Simulation summary

Hf₃TaAl₂C₂ (hafnium tantalum aluminum carbide) (P3m1) / DFT-r2SCAN / volume 15.8 Å³ per atom
SnBr2 (P42/mnm) / Hartree-Fock / calculated band gap 7.10 eV [lab value: SnBr2 (Pnma): band gap 3.4 eV]
IrSb₃Se₃S₅ (Cm) / rSCAN (remark: doubtful: it includes the strain energy of another functional's geometry) / formation energy -0.27 eV per atom
TiCo2Al5 (I4/mmm) / DFT-HSE06 / density of states within about 0.2 eV of the Fermi level 0.265 states/eV per atom / shear modulus (Hill average) 106.3 GPa / Young's modulus (Hill average) 255.0 GPa / elastic constant C11 270.1 GPa / elastic constant C12 92.12 GPa / elastic constant C13 80.39 GPa